First-principles data

Within BEEF-vdW, rhombohedral In4AlN2As3 [R3m, rhombohedral] is found to have a calculated energy gap of 0.00 eV.